Calculated properties

At the DFT-r2SCAN level, cubic BeCu (Pm-3m, cubic) (r2SCAN-optimized geometry) shows a Sharvin conductance per unit area through the (001) plane of 1.14 ×10¹⁵ S/m², a Sharvin conductance per unit area through the (110) plane of 1.16 ×10¹⁵ S/m² and a Sharvin conductance per unit area through the (111) plane of 1.23 ×10¹⁵ S/m².

According to r2SCAN on r2SCAN+rVV10 geometries, a freestanding (112)-oriented tetragonal HfO2 (P42/nmc) thin film with a thickness of 8 cation layers (3 adsorbed HF per face per 36 Å² surface unit cell, indices based on a 3.6 × 3.6 × 5.2 Å unit cell) (remark: not checked against measurements; it may have no barrier to the lower form; sensitive to the arrangement of H; only metastable) has a size of the vacuum-level shift from one face to the other of 0.01 eV.